Simulation summary

According to r2SCAN, As2 Ni1 Sr1 Ti1 in No. 119 has an electronic density of states near the Fermi level (within about 0.2 eV) of 0.181 states/eV per atom, a VRH shear modulus G of 30.03 GPa, a Hill-averaged Young's modulus of 78.93 GPa, an elastic modulus C11 of 132.4 GPa, an elastic modulus C12 of 47.98 GPa and an elastic modulus C13 of 48.15 GPa.

According to r²SCAN+SOC, Al1 Nb2 W12 in No. 87 (under +1.5% shear between [110] and [001]) has a computed energy band gap of 0.0 eV.